First-principles data

hybrid DFT (HSE06) predicts that the (100) surface of HfZr2Cr2N5 [C2/m] (10.4 Å film) has a calculated band gap of 0.00 eV.
DFT (r2SCAN) predicts that the (010) surface of ZrCuGa [Pnma] (6.2 Å film) has a calculated band gap of 0.00 eV.
MS-B86bl predicts that the (100) surface of Cu8Sn [I4/mmm] (7.8 Å film) has a calculated band gap of 0.00 eV.
DFT-PBEsol predicts that LaTaO4 [I41/a] has a calculated band gap of 4.56 eV.
hybrid DFT (HSE06) predicts that a thin film exposing the (110) face of Pb3S2I2 (about 12 Å thick (on the ordered crystal's own axes), with Sr for the outermost Pb) has a calculated band gap of 2.43 eV.
hybrid DFT (HSE06) gives the (100) surface of CaSnO3 [Pnma] (5.7 Å film) a calculated band gap of 3.55 eV. Experimentally, bulk CaSnO3 (orthorhombic perovskite, Pnma) has a band gap of 4.4 eV.
hybrid DFT (HSE06) gives BaAg2SnTe3Se [P1] a calculated band gap of 0.82 eV.
hybrid DFT (HSE06) predicts that the (100) surface of Cs2PtF4Cl2 [I4/mmm] (10.4 Å film) has a calculated band gap of 3.70 eV.
HSEsol predicts that SrCu2Al3 [P6/mmm] has a calculated band gap of 0.00 eV.
DFT (LDA) predicts that LaZnSi [P6_3/mmc] has a calculated band gap of 0.00 eV.
hybrid DFT (HSE06) predicts that a (110) film of ScAuAg (about 7 Å thick, with Cd for the outermost Ag) has a calculated band gap of 0.00 eV.
r2SCAN+D3(BJ) gives Ba3Sr2CaPd3Ag3 [C2] a calculated band gap of 0.00 eV.